First-principles data

Task: estimate the RPBE result for the Cu_Si substitutional defect at the (112) symmetric [1-10]-tilt grain boundary in C11b MoSi2 (one solute atom per 0.82 nm²) (remark: not checked against measurements).
Answer: segregation energy at the most stable site, relative to a substitutional site in bulk MoSi2 (negative = favorable segregation) -0.55 eV